Simulation summary

At the GGA-PBE level, hexagonal V2Ta3Si3 (P63/mcm, no. 193) shows a magnetic moment per atom of 0.00 Bohr magnetons per atom.